Computed values

| Compound | Space group | System | Method | Result |
|---|---|---|---|---|
| rhombohedral B2 In2 P3 Sb1 | R3m | - | TM | cell volume per atom 19.7 Å³ per atom |
| tetragonal Mg2 Sc2 Zr1 | I4/mmm | - | r2SCAN | ΔHf -0.06 eV atom⁻¹ |
| rhombohedral Ge4 Ni2 Ru1 | R-3m | - | LDA | ΔHf -0.22 eV atom⁻¹ |
| MgS | F-43m | - | HSEsol | theoretical direct gap Eg,dir 4.398 eV |
| tetragonal Ba2 Rh1 Ru1 Si2 | P-4m2 | - | PBEsol | density 5.695 g/cc; average nearest-neighbor distance 2.695 angstrom; lattice constant a 4.188 angstrom; unit-cell edge length c 8.892 angstrom; average Si-site bond length (4 nearest neighbors) 2.375 angstrom |
| tetragonal Ga1 Hf2 Sb3 | P-4m2 | pressure: 1.5 GPa | r2SCAN | cell volume per atom 21.8 Å³ per atom |
| GaAl2As3 | Immm | - | r2SCAN | cell volume per atom 18.5 Å³ per atom |
| tetragonal Ag1 Na1 Si1 Te4 Zn1 | I-4 | - | HSE06 | lattice constant a 6.729 angstrom; unit-cell edge length c 11.19 angstrom; density 4.816 g/cc; average nearest-neighbor distance 2.643 angstrom |